Computed values

With harmonic transition-state theory on rev-vdW-DF2, we obtain for the reaction Si(CH3)3(N(C(CH3)(NCH3))(CH3))* → Si(CH3)2(N(C(CH3)(NCH3))(CH3))* + CH3* on Ru(0001) (remark: this method missed its lab check on barriers) a log10 k_f(200 °C) in s⁻¹ of 6.6, a log10 k_f(300 °C) in s⁻¹ of 7.6, a log10 k_f(400 °C) in s⁻¹ of 8.2, a log10 of the backward rate constant in site⁻¹ s⁻¹ at 300 °C and unit coverages of -3.4 and a log10 of the reaction probability per gas-surface collision at 300 °C of 0.0.
Calculations on CH2CHCH2O* → CH2CHCHO* + H* on Rh(111) with harmonic transition-state theory on r2SCAN+rVV10//rev-vdW-DF2 (remark: the same calculation in rev-vdW-DF2 missed its lab check on barriers; the slab's lower magnetic state isn't used) yield a log10 k_f(200 °C) in s⁻¹ of 12.3, a log10 k_f(300 °C) in s⁻¹ of 12.4, a log10 k_f(400 °C) in s⁻¹ of 12.6 and a log10 of the backward rate constant in site⁻¹ s⁻¹ at 300 °C and unit coverages of 4.8.